Calculated properties

According to HSEsol, BaAg4Te3 (Cmcm) has a magnetic moment per atom of 0.0 μB per atom. At the HSE06 level, ZnBeSi2P4 (I-4) shows a magnetic moment per atom of 0.0 μB per atom. Measurements on FeGdO3 (Pnma) find a saturation moment per atom of 0.0098 μB (orthoferrite, in a saturating field, weak ferromagnetic moment of canted antiferromagnet). According to r²SCAN+U, orthorhombic FeGdO3 (remark: the magnetic order is undecided) has a magnetic moment per atom of 0.0 μB per atom. According to r²SCAN, PdZn2 (Cmm2) has a magnetic moment per atom of 0.0 μB per atom. At the optB86b-vdW level, Sn2S (Cmcm) shows a magnetic moment per atom of 0.0 μB per atom. At the HSE06+D3 level, 1T-SnSe2 (P-3m1) shows a magnetic moment per atom of 0.0 μB per atom. At the r²SCAN level, Hf4InN3 (P-6m2) shows a magnetic moment per atom of 0.0 μB per atom. According to r²SCAN, Nb2As4O11 (P-1) has a magnetic moment per atom of 0.0 μB per atom. According to r²SCAN, InCd2Pd (P63/mmc) has a magnetic moment per atom of 0.0 μB per atom. According to r²SCAN, Cd2Sn3O8 (C2/m) has a magnetic moment per atom of 0.0 μB per atom. At the HSE06 level, GaCdSbTe (Pmn21) shows a magnetic moment per atom of 0.0 μB per atom. According to r²SCAN, MgAg2GeS4 (I-42m) has a magnetic moment per atom of 0.0 μB per atom. At the r²SCAN+rVV10 level, Nb3SeS3 (P63/m) shows a magnetic moment per atom of 0.0 μB per atom. At the HSE06 level, α-NbO2 (I41/a) shows a magnetic moment per atom of 0.0 μB per atom. According to HSE06, cubic La2O3 has a magnetic moment per atom of 0.0 μB per atom. At the r²SCAN level, Fe6VGe (R3m) shows a magnetic moment per atom of 1.7 μB per atom. At the r²SCAN level, Li6ZnGe2 (C2/m) shows a magnetic moment per atom of 0.0 μB per atom. At the r²SCAN level, Pu2Si3 (Fmmm) shows a magnetic moment per atom of 0.0 μB per atom. According to HSE06, orthorhombic GaLuO3 has a magnetic moment per atom of 0.0 μB per atom. At the r²SCAN level, Sn2Ag3Si3P6 (I-43m) shows a magnetic moment per atom of 0.0 μB per atom. At the HSE06 level, Cu2PbO2 (C2/c) shows a magnetic moment per atom of 0.0 μB per atom. According to PBEsol, Zr4HfN5 (I4/m) has a magnetic moment per atom of 0.0 μB per atom. According to r²SCAN+rVV10, CoZrGe2 (P4/nmm) has a magnetic moment per atom of 0.0 μB per atom. According to r²SCAN, K4U5O21Te2 (P-1) has a magnetic moment per atom of 0.0 μB per atom. At the r²SCAN level, Zn3Ni4Ti (Pmma) shows a magnetic moment per atom of 0.0 μB per atom. At the r²SCAN level, Bi2RhCa (Cmcm) shows a magnetic moment per atom of 0.0 μB per atom. According to r²SCAN+rVV10, Sc2TiIr5B2 (P4/mbm) has a magnetic moment per atom of 0.0 μB per atom. At the PBEsol level, SnV8 (R-3) shows a magnetic moment per atom of 0.0 μB per atom. At the r²SCAN+rVV10 level, ZrSr4N4 (P-1) shows a magnetic moment per atom of 0.0 μB per atom. At the r²SCANh level, In4AsP3 (Amm2) shows a magnetic moment per atom of 0.0 μB per atom. At the r²SCANh level, SmTlTe2 (R-3m) (remark: 4f moments left out) shows a magnetic moment per atom of 0.0 μB per atom. At the r²SCAN level, boron carbide (B13C2) shows a magnetic moment per atom of 0.0 μB per atom.